{"formula": "vacancy-ordered double perovskite Rb2WCl6", "case": "biaxial ε∥ = -3%, (111) plane", "xc": "revPBE", "mean density of states in a window of roughly ±0.2 eV centred on EF [states/eV per atom]": 1.404}
{"formula": "cubic BaSrHf2O6", "sg": "No. 225", "case": "at the lattice parameters of BaSrTi2O6", "xc": "PBE", "calculated band gap [eV]": 4.04}
{"formula": "tetragonal Hf2TiC3", "sg": "No. 139", "xc": "PBEsol", "enthalpy of formation [eV atom⁻¹]": -0.93}
{"formula": "Nb2WMoS8", "sg": "P3m1", "case": "+3% biaxial strain in the (0001) plane", "xc": "GFN1-xTB (tight binding)", "remark": "doubtful: it relaxed to a cell whose proportions differ from the given one's by over 8%", "mean density of states in a window of roughly ±0.4 eV centred on EF [states/eV per atom]": 0.492, "strain energy [meV/atom]": 16.45, "average in-plane stress (tensile positive) [GPa]": 4.797}